SCAN+rVV10 gives GaLi₂ScTe₄ (I4̄) (remark: doubtful) a directional harmonic mean hole mass ⟨1/mh*⟩⁻¹ of 1.039 m₀.